Computed values

Cl-terminated α-cristobalite SiO2(101) (4.9 Cl nm⁻²), etch step (*O)3SiCl + HF(g) + NH3(g) → (*O)3SiF + HCl(g) + NH3(g) (HF replacing Cl, with NH3 as the proton's relay), in-plane cell area of 1.63 nm² by HSE06-D3(BJ)//r²SCAN+rVV10 (remark: r2SCAN+rVV10 missed its lab check on barriers) => activation barrier relative to the adsorbed reactants 0.30 eV, E_TS (relative to separated reactants) -0.62 eV, overall E_a (max. rise from any state to a later one, incl. desorption) 0.79 eV